[rev-vdW-DF2] AlH(iPr-amd) adsorbed on Al/Co-terminated CoAl(110), iPr-amd: N,N'-diisopropylacetamidinate: shortest Al–Co bond length between adsorbate and surface = 2.38 angstrom, shortest Al-Al bond length at the adsorbate/surface interface = 2.85 angstrom, shortest H–Co bond length between adsorbate and surface = 1.54 angstrom, intra-adsorbate Al–C bond length = 2.37 angstrom, maximum C-C bond length within the adsorbate = 1.53 angstrom, longest Al-N bond length in the adsorbate = 1.96 angstrom